Computed values

## tetragonal AuLaO [P4/nmm]
MACE-MPA-0+D3(BJ) (machine-learned potential) results
elastic stiffness c44: 29.89 GPa
ν (Hill average): 0.335